Calculated properties

| compound | space group | system | functional | remark | result | experiment |
|---|---|---|---|---|---|---|
| Cd4ZnSTe4 | R3m | (11-20) surface, 8.9 Å film | Stillinger-Weber (force field) | - | surface energy 0.62 J/m² | - |
| Co3Mo2Si4 (010) surface | Imm2 | 17.3 Å thick | DFT-PBEsol | - | work function 4.65 eV | - |
| Pd5Y2Ge2 | P4/mmm | - | DFT-r2SCAN | - | energy of formation -0.89 eV per atom | - |
| Sn4HfS9Se | Cm | - | r²SCAN+D3(BJ)-ATM | doubtful | mean electron mass 0.86 electron masses | - |
| Mo3NbTi2 | C2 | Fe_Mo (next to 6 Mo, 4 Nb and 4 Ti), substitution level 1/12 | r²SCAN+rVV10 | - | density of states within about 0.4 eV of the Fermi level 0.869 states/eV per atom | - |
| Sc3ZnGa3Ge2 | P-62m | (10-10) surface, 11.8 Å film | DFT-PBEsol | - | density of states within about 0.2 eV of the Fermi level 0.433 states/eV per atom | - |
| double perovskite WMnCa2O6 | - | neutral O_i, 40-atom cell, μ_i = μ_i(pure element) | r²SCAN+rVV10 | not the ground state; doubtful: it includes the strain energy of another functional's geometry | defect formation energy 0.06 eV | - |
| IrCo5V6 | Immm | - | DFT-HSE06 | - | theoretical band gap 0.00 eV | - |
| HfTi2Ag2S6 | P-31m | - | DFT-PBEsol | - | energy of formation -1.12 eV per atom | - |
| GeBi2Te4 | R-3m | - | DD-RSH-CAM | - | theoretical widest gap near the Fermi level 0.834 eV; theoretical gap between filled and empty levels 0.834 eV | optical gap = 0.23 eV (298 K) |
| Sn2Rh2Sr (100) surface | P4/nmm | 4.5 Å thick | DFT-PBEsol | - | work function 3.59 eV | - |
| Sc3As2S (10-10) surface | P-3m1 | 13.1 Å thick | DFT-r2SCAN | - | work function 3.90 eV | - |
| NiZrSi (001) surface | P4/nmm | 19.0 Å thick | DFT-r2SCAN | - | mean distance to the nearest neighbour 2.490 Å; distance between the film's outermost nuclei 16.61 Å; shortest distance between two atoms 2.367 Å | - |
| LaH2I | P-3m1 | nanosheet, layer count 1 | PET-OMAD-S+D3(BJ) (machine-learned potential) | - | cleavage energy 0.46 J/m² | - |
| Sc5GeSe5 | C2/m | - | PET-OMat-S (machine-learned potential) | - | volume 22.3 Å³ per atom | - |
| InBaTeO6 | P312 | neutral In_i, 27-atom cell, μ_i = μ_i(pure element) | MACE-MPA-0 (machine-learned potential) | - | defect formation energy -5.33 eV | - |
| AlMg5Ca6 | Immm | - | PET-MAD-S 1.6 (machine-learned potential) | - | shear modulus (Hill average) 15.79 GPa; Young's modulus (Hill average) 39.66 GPa; Poisson's ratio (Hill average) 0.256; longitudinal speed of sound in a polycrystal 5.221 km/s; transverse speed of sound in a polycrystal 2.991 km/s; elastic Debye temperature 316.7 K | - |
| AgAu6Mg | P-6m2 | - | MGGAC | - | density of states within about 0.4 eV of the Fermi level 0.280 states/eV per atom | - |
| CuAg | R-3m | Cd_Ag (site 3 of 3), doped with 20% cadmium | DFT-r2SCAN | - | density of states within about 0.4 eV of the Fermi level 0.275 states/eV per atom | - |
| VTaO5 | Pnma | Zn_V, substitution level 1/4 | PBEsol+U | doubtful: the moment doesn't fit the electron count, so bands are partly filled on this k-mesh | net spin moment of the cell 2.509 μB; largest spin moment on one atom 1.018 μB | - |
| BiCuS2 (10-10) surface | R-3m | 10.8 Å thick | DFT-r2SCAN | - | mean distance to the nearest neighbour 2.271 Å; distance between the film's outermost nuclei 11.62 Å; shortest distance between two atoms 2.106 Å | - |
| C15 Co2Ti | Fd-3m | Pb_Ti, substitution level 1/8 | DFT-r2SCAN | - | substitution energy 2.18 eV | - |
| Sr6Mg2N | Fm-3m | neutral Sr vacancy, 36-atom cell | DFT-PBEsol | - | density of states within about 0.4 eV of the Fermi level 0.966 states/eV per atom | - |
| beta-nickel diphosphate (110) surface | - | 9.9 Å thick | r²SCAN+rVV10 | not the ground state | net moment 0.36 μB per atom | - |